We ran r2SCAN on Na on Al's site at the threading edge (a-type) dislocation in AlN (aluminum nitride) (space group P63mc) (Burgers vector 1/3⟨11-20⟩, line along [0001], glide plane (1-100), core structure: 4 ring, one defect per 10.0 Å of line) and found that its nearest-neighbour distance of Na in the bulk, charge state -2 is 2.18 Å and its Löwdin atomic charge on Na in the bulk (q = -2) is 0.81 e.